Calculated properties

DFT-r2SCAN run on Ca3Ni4B4N3 (I4/mmm), (001) surface, no spin finished: surface energy = 0.78 J/m2
DFT-r2SCAN run on zirconium titanium chromium germanide (ZrTiCr₂Ge₂) (P2₁/m), (112) face finished: surface energy = 1.82 J/m2
r2SCAN+U run on Li2MnSn3O8 (R-3m), (10-11) surface, another cut finished: surface energy = 0.75 J/m2
DFT-r2SCAN run on manganese iron silicide (MnFeSi) (Pnma), (210) face finished: surface energy = 1.89 J/m2